DFT results

Crystal; Space group; Functional; Bulk modulus [GPa]
Mn₃NPt antiperovskite; -; r²SCAN; 140
Al₅CaPd; P4/mmm; r²SCAN; 83
InPd₁₄Te; P4/mmm; r²SCAN; 170
AsC₂InNb₄; P-6m2; r²SCAN; 183
C₄H₆MnO₅; Pna2₁; r²SCAN+U+rVV10; 31
HoMnGe; Pnma; r²SCAN; 84
C₈H₁₃CdCl₂N₅O₄; P-1; r²SCAN+rVV10; 22
Au₆MnZr; C2/m; r²SCAN; 148